V_O in a-Ga-Zn-O (Ga:Zn = 2:1), 168-atom sample no. 8, Fermi level at the conduction band minimum, against ½O2 | HSE06 (relaxed in HSE06) (remark: a learned potential made the glass; not checked against measurements; the highest saddle's energy is only estimated; corrected for the glass's own relaxation) | lowest formation energy plus long-range migration barrier (charge +2): 5.11 eV
amorphous indium gallium zinc oxide (In:Ga:Zn = 1:4:1 in atomic ratio) with interstitial hydrogen, mean over samples, Fermi level at the conduction band minimum, against ½H2 | r²SCAN (remark: a learned potential made the glass; the activation energy is too high, to judge by measurements) | lowest formation energy plus long-range migration barrier (charge +1): 0.55 eV